Crystal; Symmetry; Case; Method; Remark; Result
ZnBi2MnO6; R3; neutral Zn-on-Bi antisite (site 1 of 2), 30-atom cell; r2SCAN+rVV10; -; "net spin moment of the cell 8 μB; largest spin moment on one atom 2.616 μB"
Cu2CrGaO4; C2/m; Ni(Cu), site fraction 1/8; PBEsol; -; "net spin moment of the cell 1 μB; largest spin moment on one atom 2.439 μB"
Tl2GeS3; P-1; Nb(Ge), site fraction 1/6; vdW-DF; -; "net spin moment of the cell 1 μB; largest spin moment on one atom 0.654 μB"
RbCaH2F; P4/mmm; Ba substituting for Rb, 1 in 6; HSE06; doubtful; "net spin moment of the cell 0.000 μB; largest spin moment on one atom 0.000 μB"
RbCu2Br3; Cmcm; Se(Br) (4-fold site), site fraction 1/12; r2SCAN+D3(BJ); -; "net spin moment of the cell 1 μB; largest spin moment on one atom 0.156 μB"
FeZrBr6; C2/m; Te(Br) (site 2 of 2), site fraction 1/24; optB88-vdW+U; -; net spin moment of the cell 1.001 μB
LiLuC2O6; R-3; Pb(Lu), site fraction 1/4; r2SCAN; -; "net spin moment of the cell 1 μB; largest spin moment on one atom 0.189 μB"
MoCuAl2; P4/mmm; V(Mo) (q = 0), 32-atom host supercell; r2SCAN; doubtful; net spin moment of the cell 3.196 μB
stibnite antimony trisulfide; Pnma; Re(Sb) (5-fold site), site fraction 1/16; rVV10; -; "net spin moment of the cell 2 μB; largest spin moment on one atom 1.059 μB"
NaCa2AgBr6; R3; In substituting for Ca (site 1 of 2), 1 in 6; PBEsol; -; "net spin moment of the cell 1 μB; largest spin moment on one atom 0.339 μB"
CaPdF5; C2/c; O(F) (site 1 of 3), x_O = 10%; LDA; -; "net spin moment of the cell 1 μB; largest spin moment on one atom 0.589 μB"
GdP5; P21/m; Ca(Gd), site fraction 1/6; r2SCAN; doubtful; "net spin moment of the cell 35.08 μB; largest spin moment on one atom 7.071 μB"